Simulation summary

formula; symmetry; case; theory; result
Gd2O2Se; P-3m1; +1.5% uniaxial deformation along [0001], cell otherwise fixed; SevenNet-l3i5+D3(BJ) (machine-learned potential); lowest optical phonon at the zone centre (negative if imaginary) 93.64 cm⁻¹
SiSe2; Ibam; ε_biax = -1.5% in the (100) plane; PBE+D3(BJ); "lowest optical phonon at the zone centre (negative if imaginary) 56.59 cm⁻¹; mean electronic relative permittivity 5.790; long-wavelength refractive index (mean over directions) 2.406"